Computed values

r2SCAN+rVV10 gives the (10-12) surface of BiGaTeO6 (P-31c) a surface energy per unit area of 1.03 J m⁻². DD-RSH-CAM with spin-orbit coupling gives CaIn2S4 (Imma) a computed minimum direct energy gap less the fundamental gap with the dielectric-dependent range-separated hybrid DD-RSH-CAM of 0.00 eV. DD-RSH-CAM with spin-orbit coupling predicts that K2GeTe3O12 (R-3m) has a computed VBM–CBM gap of 4.64 eV. r2SCAN predicts that the (01-12) face of rhombohedral Laves phase Sm2Rh3Ga (remark: on (01−12), C next to Rh and Sm, H to Rh) has an activation barrier Ea for CH4(ads) dissociation calculated with the r2SCAN functional of 0.83 eV, a dissociative adsorption barrier of gas-phase CH4 (r2SCAN) of 0.589 eV and a r2SCAN transition-state energy for CH4 dissociation of 0.59 eV. HSE06 gives BaCa(O2)2 (P-1) a computed VBM–CBM gap of 4.60 eV. HSE06 gives LiNO2·H2O (P2_1/c) a computed min. direct gap of 4.81 eV. r2SCAN+rVV10 gives the (10-11) face of Pd3Se8 (R-3) a surface energy per unit area of 0.44 J m⁻². the study of adsorption in HSE06 (starting from r2SCAN+rVV10's structures) gives the (102) face of Al2SbP (I-42d) an oxygen adsorption energy calculated with the HSE06 hybrid functional of 0.19 eV, a sulfur adsorption energy calculated with the HSE06 hybrid functional of -0.38 eV and an oxygen adsorption energy minus sulfur adsorption energy with the HSE06 hybrid functional of 0.56 eV.